Simulation summary

[r2SCAN molecular dynamics] bare Si(100), with buckled dimers (p(2×2)), one impact of a neutral 5 eV H atom, incident along the normal, on a line that passes 1.79 Å from Si at the top and 0.84 Å from Si 1.4 Å below the top, slab at 0 K (remark: not checked against measurements; the slab is thin for this impact; one trajectory, not a mean): substrate broken-bond count (final state) = 0.00
[r2SCAN molecular dynamics] clean Pt(111), one impact of a neutral 4 eV Xe atom, incident at 45° from the normal, on a line that passes 1.37 Å from Pt at the top and 0.74 Å from Pt at the top, slab at 0 K (remark: not checked against measurements; one trajectory, not a mean): substrate broken-bond count (final state) = 0.00
[r2SCAN molecular dynamics] (0001) plane of graphite, one impact of a neutral 30 eV Ar atom, incident along the normal, aimed at a point 0.1 Å from the highest C atom, on a line that passes 0.10 Å from C at the top and 1.36 Å from C at the top, slab at 0 K (remark: not checked against measurements; one trajectory, not a mean): substrate broken-bond count (final state) = 0.00
[r2SCAN molecular dynamics] bare Cu(111), one impact of a neutral 15 eV Ar atom, incident along the normal, aimed at a point 0.1 Å from the middle of the widest gap between the top atoms, on a line that passes 1.36 Å from Cu at the top and 1.47 Å from Cu at the top, slab at 0 K (remark: not checked against measurements; one trajectory, not a mean): substrate broken-bond count (final state) = 0.00
[r2SCAN molecular dynamics] m-HfO2(-111) fluorinated to 18.3 F atoms/nm², one impact of a neutral 25 eV Ar atom, incident along the normal, on a line that passes 1.14 Å from F 1.0 Å above the top and 1.30 Å from Hf 0.5 Å below the top, slab at 0 K (remark: not checked against measurements; one trajectory, not a mean): number of the slab's bonds left broken (between the atoms that remain, after relaxing) = 1, number of new bonds in the slab (between the atoms that remain, after relaxing) = 0.00
[r2SCAN molecular dynamics] a-SiO2 (free OH areal density 1.4 nm⁻²), one impact of a neutral 25 eV Ar atom, incident along the normal, on a line that passes 1.52 Å from O 3.6 Å below the top and 1.12 Å from O 6.3 Å below the top, slab at 0 K (remark: not checked against measurements; one trajectory, not a mean; a learned potential made the glass): substrate broken-bond count (final state) = 0.00
[r2SCAN molecular dynamics] clean Mo(110), one impact of a neutral 5 eV H atom, incident along the normal, on a line that passes 0.87 Å from Mo at the top and 0.84 Å from Mo 2.1 Å below the top, slab at 0 K (remark: not checked against measurements; one trajectory, not a mean; leaves out the loss to the electrons, which may be larger): substrate broken-bond count (final state) = 0.00
[r2SCAN molecular dynamics] monolayer of MoS2, one impact of a neutral 15 eV Ar atom, incident along the normal, aimed at a point 0.1 Å from the highest Mo atom, on a line that passes 1.77 Å from S at the top and 1.80 Å from S at the top, slab at 0 K (remark: not checked against measurements; one trajectory, not a mean): substrate broken-bond count (final state) = 0.00
[r2SCAN molecular dynamics] clean W(100), one impact of a neutral 25 eV He atom, incident along the normal, on a line that passes 0.53 Å from W at the top and 1.73 Å from W 1.5 Å below the top, slab at 0 K (remark: not checked against measurements; one trajectory, not a mean): substrate broken-bond count (final state) = 0.00